Relaxed structures from a DFT study of an O vacancy near the interface of amorphous La2O3 on amorphous HfO2

They can include metastable forms and reference structures, such as a clean host or a free molecule. Learned potentials proposed many of the starting structures, and made any amorphous part.

A periodic cell (Hf40La36O133, charge -1, net moment 1 μB), relaxed in HSE06:
209
Lattice="11 0 0 0 11 0 0 0 24.8596" pbc="T T T"
La 1.937 9.245 0.063
O 4.434 6.176 0.329
Hf 9.622 7.144 0.328
O 8.26 2.219 0.377
La 1.169 4.785 0.434
O 0.515 7.506 0.854
La 7.592 10.549 0.891
O 0.705 10.903 0.857
La 4.446 1.938 1.098
O 8.797 8.534 1.443
O 0.301 3.007 1.523
La 7.54 4.37 1.494
O 5.888 8.576 1.582
O 9.489 5.616 1.665
O 2.854 8.656 2.025
O 6.049 0.565 2.281
O 4.183 3.718 2.48
La 4.095 5.957 2.849
La 0.836 0.754 2.971
O 1.564 5.65 3.007
O 3.304 0.826 3.13
O 6.434 5.755 3.096
La 4.579 9.759 3.201
La 0.875 7.88 3.264
La 7.75 7.707 3.425
O 9.564 0.198 3.452
O 8.153 3.474 3.558
La 10.61 4.188 3.607
La 7.607 1.226 4.016
O 9.825 7.804 4.421
O 1.171 9.951 4.437
O 1.069 2.57 4.494
La 3.55 2.731 4.546
O 6.644 9.39 4.518
O 3.95 8.107 4.923
O 4.249 4.958 5.08
O 5.833 2.264 5.298
La 6.604 4.516 5.282
La 9.955 10.047 5.644
O 10.169 4.365 5.835
O 7.381 6.643 5.814
O 8.495 0.833 6.163
La 2.714 10.432 6.205
La 2.775 6.414 6.521
O 0.772 7.515 6.499
La 5.769 8.265 6.495
La 9.674 6.524 6.606
O 2.899 1.876 6.727
La 0.584 2.634 6.858
O 5.129 10.433 7.12
O 0.672 10.771 7.126
La 6.635 1.212 7.422
O 9.236 8.787 7.594
O 1.786 4.479 7.662
O 3.14 8.636 7.756
O 6.6 3.51 7.943
O 4.401 5.736 8.024
La 3.954 3.432 8.297
La 0.708 8.792 8.511
O 9.656 6.025 8.927
O 6.012 8.112 9.09
O 0.475 2.296 9.213
O 7.527 0.186 9.428
La 4.432 9.879 9.367
O 4.466 1.315 9.533
La 7.775 4.805 9.58
La 8.158 8.963 9.621
La 0.578 4.855 9.912
O 1.755 7.003 9.983
O 2.188 10.204 9.968
La 4.012 6.489 10.111
La 9.677 1.047 10.209
O 10.33 9.672 10.307
O 2.86 3.861 10.402
O 9.305 3.449 10.505
La 2.117 1.37 10.564
O 5.928 4.209 10.961
La 5.944 1.845 11.377
O 3.954 8.465 11.564
La 1.33 8.826 11.748
O 8.023 5.597 12.029
O 8.233 1.337 12.098
O 0.073 1.335 12.155
O 3.694 1.48 12.33
O 7.708 9.553 12.284
O 0.876 4.684 12.394
O 4.279 5.764 12.447
O 10.748 7.171 12.371
La 9.482 3.385 12.848
Hf 6.269 5.009 12.817
La 3.04 3.752 12.885
La 8.608 7.63 13.148
O 1.949 10.619 13.293
Hf 4.196 7.625 13.36
Hf 8.002 0.046 13.563
O 5.963 0.75 13.566
O 2.187 7.489 13.572
O 6.196 7.132 13.653
Hf 0.707 6.18 13.787
Hf 3.797 0.333 14.019
Hf 0.337 0.603 14.059
O 9.789 9.932 14.134
O 4.354 9.401 14.424
O 9.526 1.573 14.464
O 1.313 2.287 14.57
O 5.401 4.521 14.689
O 10.565 4.594 14.727
Hf 6.181 2.506 14.87
O 2.37 4.999 14.881
O 4.113 2.043 15.008
O 7.926 5.917 14.972
O 10.319 7.283 15.031
O 4.383 7.043 15.49
O 7.63 8.877 15.501
O 7.465 0.718 15.603
Hf 6.459 7.067 15.739
Hf 1.079 3.694 15.946
O 2.699 10.894 15.922
O 8.001 3.272 16.011
Hf 9.705 8.978 16.069
O 10.947 0.071 16.164
Hf 4.085 4.877 16.172
Hf 9.445 5.537 16.198
Hf 3.907 9.1 16.425
O 5.092 0.029 16.451
Hf 9.215 1.469 16.577
O 5.371 3.034 16.89
O 2.841 3.414 16.882
O 0.451 5.654 16.896
Hf 6.805 10.241 16.995
Hf 3.75 1.54 17.172
O 10.655 2.893 17.164
O 8.88 7.255 17.168
O 2.193 8.387 17.21
O 5.707 8.441 17.204
O 5.906 5.592 17.267
O 8.791 10.478 17.433
Hf 1.418 10.392 17.55
O 3.346 6.048 17.679
O 10.829 9.036 17.746
Hf 7.087 3.651 17.805
O 8.704 4.915 18.03
O 1.828 1.39 18.074
O 7.935 1.846 18.192
Hf 1.435 6.607 18.331
O 3.468 10.332 18.26
O 1.409 4.537 19.046
Hf 4.842 6.259 19.007
O 6.216 10.312 18.957
O 4.589 1.699 19.146
Hf 0.548 2.657 19.183
Hf 8.884 6.549 19.197
O 10.12 1.074 19.254
O 8.468 8.531 19.278
Hf 9.837 10.043 19.341
O 0.926 10.316 19.574
O 6.845 6.546 19.679
O 10.854 6.988 19.661
O 6.983 3.42 19.825
O 4.416 4.578 19.884
Hf 4.452 10.808 19.937
O 2.701 6.665 20.117
O 4.774 7.959 20.106
Hf 6.674 8.662 20.169
O 9.913 3.362 20.319
Hf 8.429 1.896 20.35
Hf 5.24 2.86 20.797
O 8.432 10.771 20.794
O 1.691 2.645 20.868
Hf 2.415 4.697 20.858
O 3.147 9.673 21.165
O 9.065 5.91 21.315
O 10.331 9.162 21.265
O 5.725 9.999 21.404
O 0.631 5.247 21.529
Hf 1.219 9.982 21.478
O 6.702 1.723 21.65
O 4.109 1.082 21.657
O 7.537 7.987 21.835
Hf 3.592 7.67 21.854
Hf 10.805 7.055 21.952
O 3.711 3.515 22.069
Hf 10.112 4.071 22.29
O 6.098 4.27 22.299
O 9.089 2.226 22.417
O 1.526 8.161 22.438
Hf 7.335 5.972 22.49
Hf 8.562 9.604 22.534
O 2.98 5.869 22.609
O 1.088 0.465 22.708
O 5.357 6.712 22.707
Hf 2.452 2.058 22.86
Hf 4.982 10.746 23.12
O 0.639 3.156 23.393
O 8.383 4.428 23.408
O 9.688 8.113 23.372
Hf 7.256 2.605 23.488
Hf 4.487 4.789 23.638
O 10.612 5.785 23.691
O 4.095 8.853 23.655
O 6.673 9.47 23.846
O 9.066 10.773 23.971
O 3.363 0.617 24.132
O 6.055 1.009 24.202
O 7.402 6.65 24.441
O 3.061 3.448 24.451
La 10.455 1.49 24.59
Hf 5.67 7.77 24.644
O 5.866 3.653 24.753

A periodic cell (Hf40La36O133, charge -2), relaxed in HSE06:
209
Lattice="11 0 0 0 11 0 0 0 24.8596" pbc="T T T"
La 1.921 9.245 0.064
O 4.434 6.178 0.337
Hf 9.62 7.144 0.337
O 8.254 2.223 0.382
La 1.174 4.794 0.444
O 0.7 10.913 0.849
O 0.508 7.508 0.88
La 7.589 10.547 0.891
La 4.447 1.939 1.098
O 8.777 8.533 1.44
O 0.304 3.009 1.523
La 7.526 4.369 1.512
O 5.877 8.572 1.587
O 9.477 5.611 1.669
O 2.844 8.681 2.023
O 6.047 0.559 2.278
O 4.224 3.717 2.489
La 4.122 5.959 2.876
La 0.845 0.751 2.967
O 1.577 5.634 2.995
O 3.309 0.833 3.114
O 6.448 5.76 3.105
La 4.58 9.758 3.203
La 0.912 7.872 3.303
O 9.573 0.196 3.442
La 7.754 7.708 3.44
O 8.161 3.466 3.568
La 10.609 4.182 3.606
La 7.611 1.217 4.015
O 9.84 7.811 4.414
O 1.197 9.959 4.442
O 1.074 2.567 4.486
La 3.564 2.728 4.545
O 6.639 9.392 4.519
O 3.965 8.041 4.873
O 4.27 4.934 5.098
O 5.835 2.242 5.29
La 6.625 4.492 5.34
La 9.976 10.054 5.65
O 10.173 4.365 5.832
O 7.392 6.644 5.823
O 8.508 0.835 6.148
La 2.732 10.454 6.223
La 2.796 6.4 6.528
O 0.797 7.508 6.465
La 5.762 8.252 6.506
La 9.691 6.53 6.606
O 2.91 1.871 6.727
La 0.591 2.642 6.857
O 5.146 10.428 7.114
O 0.693 10.773 7.131
La 6.654 1.2 7.432
O 1.808 4.472 7.642
O 9.281 8.776 7.566
O 3.173 8.638 7.728
O 6.645 3.534 7.858
O 4.424 5.738 8.022
La 3.977 3.435 8.296
La 0.748 8.769 8.505
O 9.668 6.075 8.935
O 6.035 8.108 9.071
O 0.46 2.301 9.189
O 7.611 0.11 9.339
La 4.471 9.876 9.387
O 4.502 1.323 9.503
La 7.787 4.819 9.574
La 8.212 8.915 9.606
La 0.59 4.857 9.933
O 2.225 10.188 9.949
O 1.779 6.982 9.96
La 4.05 6.448 10.139
La 9.673 1.034 10.202
O 10.369 9.658 10.281
O 2.854 3.817 10.384
La 2.119 1.374 10.516
O 9.3 3.446 10.483
O 5.888 4.339 10.858
La 5.898 1.929 11.434
O 3.966 8.442 11.563
La 1.333 8.834 11.748
O 8.031 5.565 12.038
O 0.096 1.287 12.13
O 8.224 1.328 12.057
O 3.646 1.417 12.311
O 7.722 9.547 12.281
O 0.86 4.706 12.372
O 10.739 7.196 12.362
O 4.221 5.746 12.479
La 9.423 3.408 12.835
Hf 6.225 4.986 12.799
La 3.045 3.696 12.934
La 8.587 7.615 13.152
O 1.935 10.575 13.337
Hf 4.176 7.609 13.369
Hf 7.985 0.068 13.548
O 5.947 0.741 13.549
O 2.166 7.497 13.575
O 6.175 7.129 13.653
Hf 0.693 6.18 13.769
Hf 3.793 0.323 14.014
Hf 0.324 0.595 14.044
O 9.771 9.935 14.15
O 9.513 1.574 14.438
O 4.347 9.392 14.433
O 1.297 2.278 14.571
O 5.439 4.596 14.745
O 10.562 4.59 14.725
Hf 6.14 2.564 14.802
O 2.358 5 14.896
O 4.077 2.054 14.988
O 7.931 5.942 14.988
O 10.314 7.277 15.027
O 4.352 7.043 15.504
O 7.621 8.856 15.523
O 7.46 0.722 15.598
Hf 6.431 7.046 15.734
Hf 1.068 3.691 15.937
O 2.699 10.899 15.937
O 8.06 3.322 16.021
Hf 9.695 8.956 16.065
O 10.944 0.095 16.168
Hf 4.069 4.886 16.185
Hf 9.426 5.495 16.207
Hf 3.901 9.097 16.43
O 5.086 0.031 16.452
Hf 9.209 1.471 16.547
O 5.356 3.039 16.877
O 2.826 3.413 16.889
O 0.436 5.647 16.912
Hf 6.804 10.243 16.983
Hf 3.746 1.545 17.16
O 10.657 2.891 17.175
O 8.908 7.234 17.186
O 2.18 8.385 17.213
O 5.696 8.436 17.204
O 5.898 5.599 17.297
O 8.787 10.484 17.435
Hf 1.411 10.398 17.544
O 3.339 6.051 17.7
O 10.821 9.045 17.743
Hf 7.083 3.634 17.786
O 1.829 1.387 18.091
O 8.688 4.908 18.058
O 7.945 1.844 18.187
Hf 1.424 6.609 18.33
O 3.462 10.321 18.269
Hf 4.846 6.261 19.017
O 6.21 10.312 18.954
O 4.586 1.7 19.145
O 1.405 4.542 19.06
Hf 0.545 2.659 19.181
Hf 8.883 6.551 19.196
O 10.123 1.076 19.292
O 8.461 8.535 19.278
Hf 9.831 10.047 19.334
O 0.922 10.307 19.572
O 6.846 6.551 19.71
O 10.852 6.995 19.672
O 6.972 3.413 19.817
O 4.408 4.583 19.898
Hf 4.449 10.81 19.931
O 2.692 6.674 20.134
O 4.772 7.967 20.11
Hf 6.673 8.671 20.174
Hf 8.425 1.903 20.348
O 9.908 3.372 20.326
Hf 5.235 2.86 20.795
O 8.418 10.77 20.796
O 1.688 2.651 20.875
Hf 2.41 4.702 20.865
O 3.145 9.68 21.175
O 9.066 5.916 21.328
O 10.324 9.168 21.269
O 5.721 10.006 21.407
O 0.628 5.254 21.542
Hf 1.214 9.988 21.476
O 4.105 1.087 21.657
O 6.699 1.731 21.654
O 7.537 7.997 21.845
Hf 3.584 7.674 21.855
Hf 10.8 7.061 21.957
O 3.708 3.519 22.077
Hf 10.107 4.077 22.293
O 6.093 4.276 22.299
O 9.086 2.23 22.422
O 1.52 8.168 22.442
Hf 7.329 5.978 22.485
Hf 8.566 9.611 22.534
O 2.975 5.875 22.624
O 1.081 0.471 22.705
O 5.351 6.718 22.708
Hf 2.445 2.063 22.861
Hf 4.973 10.748 23.12
O 0.637 3.162 23.397
O 8.377 4.433 23.406
O 9.695 8.124 23.385
Hf 7.252 2.612 23.489
Hf 4.484 4.793 23.641
O 10.61 5.792 23.703
O 4.087 8.856 23.663
O 6.664 9.474 23.851
O 9.06 10.782 23.973
O 3.355 0.622 24.132
O 6.048 1.014 24.201
O 7.396 6.654 24.436
O 3.058 3.454 24.46
La 10.448 1.5 24.593
Hf 5.665 7.772 24.646
O 5.864 3.657 24.753

A periodic cell (Hf80La72O267, charge +2), relaxed in HSE06:
419
Lattice="11 11 0 -11 11 0 0 0 24.8596" pbc="T T T"
La -9.031 9.196 0.101
La 1.971 9.224 0.081
O 4.454 6.178 0.286
Hf -1.391 7.138 0.327
O -2.712 13.221 0.349
La 1.197 15.708 0.279
O 4.423 17.166 0.308
Hf -1.32 18.142 0.333
O 8.271 13.18 0.367
La 1.11 4.76 0.462
O 0.503 7.525 0.823
La 7.565 10.587 0.86
O -10.272 10.847 0.904
O 0.728 10.889 0.873
O 0.594 18.38 0.857
La -3.386 10.536 0.953
La -6.512 12.936 1.132
La 4.385 12.95 1.094
La -3.433 15.397 1.42
O -2.124 19.577 1.4
La -3.416 4.344 1.475
O -2.194 8.501 1.489
O 5.919 8.649 1.515
O 0.306 14.061 1.484
O 0.29 2.943 1.554
O -1.455 5.575 1.632
O -5.109 8.585 1.587
O -1.525 16.679 1.719
O 2.881 8.539 2.039
O -8.123 8.63 2.064
O 6.016 11.629 2.262
O -4.912 11.588 2.354
O 3.813 14.758 2.398
O -6.661 14.697 2.544
La 4.01 5.978 2.721
O 1.536 5.608 2.876
La 4.043 16.956 2.866
La -10.153 11.766 3.005
La 0.764 11.768 2.979
O -4.6 16.863 2.962
O -4.609 5.701 3.067
O 3.249 11.785 3.148
La 0.794 7.861 3.215
La 4.578 9.784 3.167
O -7.673 11.851 3.236
La 7.778 7.78 3.349
La -6.419 9.752 3.251
La 0.832 18.953 3.319
O -1.551 11.241 3.446
O -2.839 3.46 3.547
La -3.299 7.67 3.453
O 9.591 11.231 3.528
O -2.922 14.531 3.512
La -0.411 4.149 3.626
La -0.353 15.275 3.655
O 1.588 16.845 3.694
La 7.582 12.2 4.027
La -3.419 12.321 4.099
O -1.207 7.761 4.436
O 1.052 9.924 4.386
O 1.092 2.595 4.54
O 6.683 9.486 4.461
O -9.85 9.977 4.508
O 1.01 13.571 4.499
La 3.5 13.721 4.535
O -1.223 18.866 4.456
O -4.393 9.332 4.551
La -7.476 13.787 4.59
O 4.128 5.124 4.972
O -7.092 8.116 4.967
O 3.94 8.337 5.018
La -4.49 15.69 5
O 4.279 15.91 5.044
La -4.412 4.502 5.263
O 5.81 13.261 5.283
La -1.117 10.017 5.637
O -5.159 13.487 5.604
La 9.903 10.069 5.689
O -3.664 17.685 5.721
O -3.637 6.62 5.833
O -0.922 15.343 5.831
O -0.827 4.344 5.859
La 2.68 10.384 6.138
La -8.338 10.469 6.245
O -2.529 11.836 6.241
O 8.445 11.853 6.21
La 2.614 17.369 6.341
O 0.774 7.489 6.519
La -5.305 8.195 6.527
La 5.828 8.388 6.452
La -1.329 6.496 6.614
La 2.81 6.454 6.551
La -1.418 17.511 6.616
O 0.657 18.54 6.576
O -8.138 12.885 6.746
O 2.845 12.88 6.701
La 0.576 2.65 6.915
La 0.536 13.58 6.863
O -5.861 10.424 7.144
O 5.069 10.505 7.105
O 0.613 10.743 7.086
O -10.409 10.829 7.196
La 6.589 12.258 7.43
La -4.391 12.159 7.504
O 1.704 15.461 7.64
O -1.918 19.78 7.644
O 1.808 4.516 7.725
O -1.782 8.759 7.65
O 3.094 8.646 7.791
O -7.965 8.691 7.786
O 4.282 16.8 7.91
O 4.516 5.644 8.014
O 6.482 14.543 7.979
La 3.9 14.465 8.239
La -7.057 14.379 8.339
La 0.672 8.827 8.498
La 0.625 19.8 8.529
O -1.299 5.904 8.927
O -1.397 16.916 8.904
O 5.908 8.185 9.023
O -5.054 8.07 9.101
O -4.554 14.042 9.082
O 0.538 2.399 9.343
La 4.375 9.962 9.321
O 0.524 13.209 9.251
La -6.689 9.866 9.359
O 7.438 11.253 9.528
La -3.261 4.81 9.568
O -3.541 11.145 9.559
O -6.698 12.198 9.595
O 4.476 12.362 9.569
La -2.911 8.903 9.655
La 8.032 8.922 9.672
La 0.659 4.933 9.897
La -3.133 15.773 9.882
La 0.598 15.864 9.869
La 4.085 6.601 10.017
O 1.81 7.054 9.987
O -8.951 10.255 10.019
O 2.134 10.269 9.996
La 3.986 17.566 9.991
O 1.723 18.072 10.021
La -1.241 11.958 10.23
La 9.689 11.981 10.191
O -0.714 9.646 10.349
O 3.141 4.069 10.442
O 2.891 14.993 10.363
O -0.79 20.573 10.411
O -1.946 3.306 10.544
La -8.883 12.364 10.715
La 2.181 12.406 10.668
O -1.415 14.57 10.654
La -4.884 12.696 11.132
O 5.892 15.13 11.129
La 6.129 12.81 11.283
O 3.982 8.535 11.566
O -7.073 8.579 11.556
O -3.404 17.298 11.648
La 1.391 8.816 11.736
La 1.318 19.803 11.738
O -3.116 5.944 11.765
O 8.334 12.215 12.139
O -2.651 12.316 12.132
O -4.09 14.719 12.064
O 0.048 1.349 12.195
O 0.125 12.296 12.214
O -3.288 9.579 12.303
O 7.613 9.616 12.327
O 1.003 4.639 12.39
O 4.647 5.837 12.387
O -0.179 7.113 12.352
O -7.179 12.633 12.369
O 3.847 12.663 12.374
O 0.974 15.656 12.444
O 4.418 16.913 12.354
O -0.214 18.087 12.377
La -1.417 3.252 12.846
La 3.218 3.882 12.824
Hf -4.624 5.172 12.82
La 3.167 14.923 12.775
La -1.193 14.215 12.893
La -2.302 7.693 13.11
Hf -4.499 16.331 13.107
La -2.289 18.816 13.052
O -9.002 10.7 13.224
O 2.061 10.693 13.216
Hf -6.749 7.726 13.315
Hf 4.29 7.712 13.348
O 7.195 14.34 13.357
O 2.297 7.41 13.522
Hf -2.905 11.027 13.584
Hf 7.993 11.03 13.638
O -4.963 11.848 13.633
O 6.003 11.809 13.605
O 2.244 18.507 13.586
O -4.761 7.216 13.67
Hf 0.765 6.143 13.776
O 6.3 7.378 13.801
Hf 0.767 17.176 13.814
Hf -7.215 11.37 13.992
Hf 3.873 11.395 14.008
Hf 0.352 0.584 14.079
O -1.117 9.889 14.115
O 9.847 9.918 14.082
Hf 0.442 11.526 14.154
O 4.367 9.435 14.426
O -6.554 9.475 14.446
O -1.453 1.533 14.545
O -1.371 12.517 14.534
O -5.585 15.183 14.521
O 5.223 15.412 14.489
O 1.304 2.249 14.612
O 1.303 13.288 14.596
O -0.407 4.574 14.69
O -0.412 15.607 14.719
O -3.101 16.774 14.736
O -3.092 5.868 14.847
O 2.446 4.976 14.859
O 2.383 16.022 14.887
O -0.662 7.246 15.02
Hf 6.262 13.509 14.962
O -0.688 18.298 15.044
O -6.963 13.003 15.091
O 4.168 13.031 15.074
Hf -4.871 13.12 15.276
O 7.662 9.081 15.446
O 4.501 6.987 15.476
O -6.571 7.059 15.461
O -3.327 8.904 15.468
O -3.375 11.596 15.608
Hf -4.45 7.129 15.734
O 7.451 11.837 15.681
Hf 6.605 7.199 15.828
Hf 1.121 3.703 15.941
O -8.207 10.819 15.937
O 2.678 10.884 15.895
O -3.123 14.137 15.99
Hf 1.112 14.698 15.959
Hf -1.285 20.046 16.049
O -2.941 3.344 16.072
Hf 4.171 4.854 16.126
Hf -1.587 5.468 16.146
Hf -1.277 8.916 16.079
Hf 4.112 15.889 16.13
Hf -1.541 16.607 16.109
O 0 21.968 16.149
O -0.036 10.994 16.204
Hf -7.138 8.991 16.392
Hf 3.928 9.123 16.416
O 5.086 11.038 16.452
O -5.638 11.478 16.523
Hf -1.709 12.406 16.672
Hf 9.255 12.502 16.658
O 2.855 3.443 16.91
O 0.428 5.634 16.869
O 5.438 14.061 16.878
O 2.883 14.436 16.878
O 0.395 16.666 16.888
Hf 6.819 10.329 17.035
O -5.666 14.102 16.994
O -2.415 18.255 16.982
O -2.247 7.197 17.082
Hf -4.163 10.256 17.055
O -0.328 13.888 17.146
O -0.301 2.889 17.165
O -5.073 5.605 17.207
O 2.232 8.367 17.188
O -5.297 8.517 17.151
O 5.75 8.506 17.191
Hf 3.75 12.541 17.176
Hf -7.302 12.565 17.242
O -5.035 16.592 17.216
O 2.163 19.326 17.173
O 8.826 10.5 17.427
O -2.193 10.399 17.472
O 3.369 5.998 17.629
Hf -9.563 10.33 17.558
Hf 1.436 10.337 17.574
O 3.358 17.053 17.642
O -0.19 19.968 17.739
O -0.152 8.947 17.758
Hf -3.883 14.69 17.835
Hf 7.11 14.69 17.877
O -2.246 15.927 17.944
O -2.236 4.89 18.043
O 1.837 12.375 18.042
O -9.193 12.332 18.074
O -7.45 10.277 18.199
O 3.481 10.322 18.245
O -3.113 12.813 18.174
O 7.909 12.847 18.207
Hf 1.444 6.556 18.311
Hf 1.431 17.557 18.34
O 1.412 4.517 19.036
Hf -6.161 6.236 18.991
Hf 4.822 6.225 18.992
O -4.756 10.287 18.994
O 6.238 10.326 18.978
O 1.417 15.507 19.006
O -0.902 12.045 19.095
O 4.608 12.688 19.134
O -0.886 1.049 19.196
Hf 0.553 2.643 19.199
Hf -2.095 6.514 19.207
O 8.475 8.487 19.212
O -6.448 12.668 19.186
Hf 0.558 13.621 19.161
Hf -2.136 17.507 19.206
O -2.525 8.487 19.268
Hf -1.154 9.998 19.348
Hf 9.847 10.008 19.338
O -4.155 6.508 19.639
O -0.13 6.942 19.644
O -10.063 10.273 19.562
O 0.918 10.324 19.583
O -4.158 17.503 19.649
O -0.163 17.947 19.631
O -3.997 14.405 19.826
O 4.438 15.542 19.843
O 4.427 4.54 19.872
Hf -6.536 10.763 19.95
Hf 4.456 10.789 19.937
O 7.022 14.421 19.873
O 2.738 6.629 20.074
O -6.219 7.926 20.098
O 4.788 7.941 20.064
Hf 6.684 8.637 20.149
O 2.712 17.627 20.095
Hf -4.317 8.61 20.183
O -1.067 3.316 20.326
Hf -2.577 12.85 20.335
O -1.083 14.302 20.282
Hf 8.439 12.859 20.373
O 8.449 10.731 20.782
O -2.518 10.757 20.797
O 1.701 13.615 20.838
Hf -5.76 13.833 20.808
Hf 5.255 13.836 20.796
Hf 2.426 15.665 20.84
O 1.703 2.618 20.864
Hf 2.427 4.671 20.855
O -7.854 9.626 21.13
O 3.141 9.642 21.129
O -0.655 20.123 21.241
O -1.934 5.877 21.301
O -0.659 9.114 21.262
O -1.942 16.863 21.261
O -5.268 9.956 21.417
O 5.714 9.952 21.39
O 0.642 5.216 21.528
Hf -9.77 9.946 21.483
Hf 1.221 9.943 21.486
O 0.633 16.212 21.494
O 4.11 12.054 21.642
O -4.292 12.684 21.634
O 6.698 12.676 21.649
O -6.881 12.039 21.678
Hf 3.618 7.657 21.837
O -3.45 7.949 21.835
O 7.576 7.951 21.788
Hf -7.393 7.641 21.861
Hf -0.185 18.026 21.934
Hf -0.185 7.025 21.961
O 3.726 14.495 22.033
O -7.289 14.479 22.073
Hf -0.874 4.037 22.301
Hf -0.898 15.035 22.25
O -4.906 15.249 22.282
O 6.113 15.236 22.313
O -1.919 2.199 22.409
O 1.543 8.126 22.438
O -1.906 13.192 22.389
O 1.535 19.121 22.425
Hf -3.647 5.942 22.508
Hf 8.577 9.571 22.538
Hf -3.662 16.946 22.475
O 3.011 5.851 22.566
Hf -2.444 9.582 22.561
O 2.981 16.834 22.593
O -5.63 6.678 22.703
O 5.383 6.713 22.676
O -9.888 11.425 22.717
O 1.093 11.436 22.701
Hf 2.473 13.014 22.822
Hf -8.534 13.027 22.884
Hf -5.998 10.728 23.141
Hf 5 10.73 23.108
O 0.637 3.112 23.4
O -2.605 4.398 23.425
O -1.321 8.089 23.369
O 0.64 14.133 23.353
O -2.615 15.398 23.378
O -1.277 19.095 23.362
Hf -3.735 13.572 23.481
Hf 7.261 13.578 23.492
Hf 4.485 4.763 23.63
O -6.894 8.829 23.648
O 4.115 8.842 23.634
Hf 4.507 15.772 23.629
O -0.403 16.75 23.647
O -0.396 5.765 23.677
O 6.707 9.46 23.796
O -4.302 9.444 23.857
O -1.922 10.739 24
O 9.077 10.755 23.959
O 3.374 11.59 24.119
O -7.614 11.604 24.158
O -4.919 11.983 24.227
O 6.054 11.995 24.203
O 3.067 14.397 24.38
O -3.572 17.635 24.419
O 3.067 3.446 24.473
O -3.59 6.627 24.457
La -0.517 1.431 24.61
Hf 5.703 7.767 24.613
La -0.534 12.461 24.577
Hf -5.321 7.754 24.661
O -5.127 14.63 24.73
O 5.858 14.634 24.778
